Simulation summary

We ran PBEsol on ordered Sn0.125Ge0.125Si0.75 (Pmm2) (at 2 GPa) and found that its volume is 21.5 Å³/atom.